r²SCAN+rVV10 predicts that rhombohedral Tl2O(0001) covered by rhombohedral KNdTe2(0001) has a work of separation (WoS) of 0.231 J m-2, a minimum distance across the interface d_min of 3.45 Å and an interfacial dipole shift of -1.53 eV.
r²SCAN+rVV10 predicts that hexagonal WC(10-10) covered by C49 ZrSi2(010) has a work of separation (WoS) of 3.95 J m-2, a minimum distance across the interface d_min of 2.18 Å and a contact potential Vc of -2.11 eV.
r²SCAN+rVV10 gives P2/c GdTaO4(11-1) on P63mc ZnS(10-10) [4H polytype] a work of separation (WoS) of 0.781 J m-2, a minimum distance across the interface d_min of 1.94 Å and an interfacial dipole shift of -0.750 eV.
r²SCAN+rVV10 predicts that R-3m Sr3P2O8(01-12) on R3m GeTe(11-20) has a work of separation (WoS) of 0.452 J m-2, a minimum distance across the interface d_min of 1.93 Å and an interfacial dipole shift of -1.12 eV.
r²SCAN+rVV10 predicts that R-3m GeSb2Te4(0001) on P4/nmm NaMgAs(001) has a work of separation (WoS) of 0.332 J m-2, a minimum distance across the interface d_min of 3.10 Å and an interfacial dipole shift of 1.31 eV.
r²SCAN+rVV10 predicts that P63/mmc Ti(10-10) on Ibam V6Si5(010) has a work of separation (WoS) of 4.88 J m-2, a minimum distance across the interface d_min of 2.46 Å and a contact potential Vc of -0.735 eV.
r²SCAN+rVV10 gives monoclinic ZnWO4(010) covered by fcc Au(110), fit 4 (remark: this method failed a lab check: work of separation) a work of separation (WoS) of 0.663 J m-2.
r²SCAN+rVV10 gives tetragonal Cu2HgSiTe4(001) covered by tetragonal CdZnTe2(001) [zincblende (100)] a work of separation (WoS) of 0.842 J m-2, a minimum distance across the interface d_min of 2.55 Å and an interfacial dipole shift of 0.543 eV.
r²SCAN+rVV10 predicts that Fm-3m YP(100) on Fd-3m Si(100) (remark: this method failed a lab check: work of separation) has a work of separation (WoS) of 1.25 J m-2.
r²SCAN+rVV10 predicts that I4/mcm CoSn2(100) on Pm-3m CuAu3(110) has a work of separation (WoS) of 2.35 J m-2, a minimum distance across the interface d_min of 2.61 Å and a contact potential Vc of -0.516 eV.
r²SCAN+rVV10 predicts that MAX-phase Ti2AlN(0001) covered by hexagonal NdGa2(10-11) has a work of separation (WoS) of 3.16 J m-2, a minimum distance across the interface d_min of 2.55 Å and a contact potential Vc of -0.973 eV.
r²SCAN+rVV10 predicts that ilmenite-type CaSnO3(0001) covered by fcc Pt(111) (remark: this method failed a lab check: work of separation) has a work of separation (WoS) of 0.740 J m-2.
r²SCAN+rVV10 gives hexagonal ZnO(10-10) covered by rhombohedral KPrO2(0001) a work of separation (WoS) of 0.368 J m-2, a minimum distance across the interface d_min of 2.87 Å and an interfacial dipole shift of -2.68 eV.
r²SCAN+rVV10 predicts that tetragonal Si3Ge(112) [diamond structure (110)] covered by tetragonal CuInS2(110) has a work of separation (WoS) of 2.07 J m-2, a minimum distance across the interface d_min of 2.23 Å and an interfacial dipole shift of -0.180 eV.
r²SCAN+rVV10 gives monoclinic BiVO4(010) covered by hexagonal Li3P(0001) a work of separation (WoS) of 0.908 J m-2, a minimum distance across the interface d_min of 1.88 Å and an interfacial dipole shift of -1.99 eV.
r²SCAN+rVV10 gives α-W(110) covered by hexagonal PtSb(10-11) a work of separation (WoS) of 3.40 J m-2, a minimum distance across the interface d_min of 2.56 Å and a contact potential Vc of -0.381 eV.